- ZrS2, sheet, +1% uniaxial strain along a shortest lattice vector: DFT-LDA E_vac − E_CBM 5.52 eV
- NbWReS6 (niobium tungsten rhenium sulfide), ultrathin sheet: HSE06@PBE (remark: doubtful: the step to a band edge, which was taken from another method's bands, may not hold here) E_vac − E_CBM 4.10 eV
- SnGeS2Se2, ultrathin sheet: revPBE E_vac − E_CBM 5.48 eV
- HfZrSnS6 (hafnium zirconium tin sulfide), ultrathin sheet, both in-plane lattice constants changed by +1.2%: DFT (r2SCAN) E_vac − E_CBM 5.97 eV
- Sc2As2SeS3Te2, sheet: RPBE (remark: doubtful) E_vac − E_CBM 4.76 eV
- CoCl2 (cobalt chloride), ultrathin sheet, both in-plane lattice constants changed by +2.4%: DFT (PBE) E_vac − E_CBM 5.96 eV
- WSeS, sheet: HSEsol (remark: doubtful) E_vac − E_CBM 3.15 eV
- Sb2S3, ultrathin sheet, in-plane uniaxial ε = -2%, ⊥ shortest lattice translation: DFT (PBEsol) E_vac − E_CBM 4.29 eV
- W3MoS8, sheet, +1% uniaxial strain in its plane, at right angles to a shortest lattice vector: DFT (PBEsol) E_vac − E_CBM 4.01 eV
- SnGeSe4, ultrathin sheet: HSE06+D3(BJ) E_vac − E_CBM 5.45 eV
- ZrTiSe4 (zirconium titanium selenide), ultrathin sheet, both in-plane lattice constants changed by +1.6%: DFT (PBE) E_vac − E_CBM 5.37 eV
- Hf2TiS4Se2, ultrathin sheet: DFT (PBE) E_vac − E_CBM 5.39 eV
- Pb2SSe, ultrathin sheet, in-plane uniaxial ε = -2%, ⊥ shortest lattice translation: DFT-LDA (remark: doubtful) E_vac − E_CBM 3.43 eV
- HfS2 (hafnium sulfide), ultrathin sheet: DFT (PBEsol) E_vac − E_CBM 5.18 eV
- HfSSe, ultrathin sheet, both in-plane lattice constants changed by +0.75%: HSEsol (remark: doubtful) E_vac − E_CBM 4.79 eV
- GeS, sheet, on the lattice of GeSe: rev-vdW-DF2 E_vac − E_CBM 3.72 eV